First-principles data

MgYTl (space group P-62m) | vdW-DF-C09 (remark: doubtful: it includes the strain energy of another functional's geometry) | E_form: -0.39 eV/atom
Mg3HgSe2Te2 (space group Amm2) | MACE-MPA-0 (machine-learned potential) | E_form: -0.84 eV/atom
Pt2AuZn6 (space group C2/m) | PET-MAD-S 1.6 (machine-learned potential) | E_form: -0.37 eV/atom
LaIrO4 (lanthanum iridium oxide) (space group P21/c) | MACE-MPA-0 (machine-learned potential) | E_form: -2.05 eV/atom